DFT results

Formula, Symmetry, Case, Method, Remark, Result
quartz (O2Si), P3_221, "complex of S replacing O and S replacing O (S_O–S_O), most favourable atomic arrangement for each defect charge", HSE06, not checked against measurements, "ΔE^f (q = 0, hydrostatic, ΔV/V_0 = -1.5%) 118 meV; ΔE^f (q = 0, hydrostatic, ΔV/V_0 = +1.5%) -112 meV; strain-induced shift in formation energy under -2% in-plane biaxial strain on (001), charge state q = 0 301 meV; strain-induced shift in formation energy under +2% in-plane biaxial strain on (001), charge state q = 0 -278 meV; change in defect formation energy at -1% strain under uniaxial stress along [100] for charge state 0, most favorable orientation 41 meV; change in defect formation energy at +1% strain under uniaxial stress along [100] for charge state 0, most favorable orientation -88 meV"
orthorhombic HfO2, Pca2_1, "complex of Y replacing Hf and an O vacancy defect (Y_Hf–Vac_O), charge 0, spin 1/2, on the O site with 3 Hf at a mean 2.10 Å, about C1 symmetry, nucleus: Hf with 7 O at 2.04 to 2.26 Å, 3.51 Å from the atom with the most spin", HSE06, "hardly checked against measurements for such a metal; the electron may be partly the host's own; the orbital term is left out, and may be large; the isotropic part lacks core polarization", isotropic component of the ¹⁷⁷Hf hyperfine tensor 19.8 MHz; axial part (A∥ − A_iso)/2 of the ¹⁷⁷Hf hyperfine tensor 0.58 MHz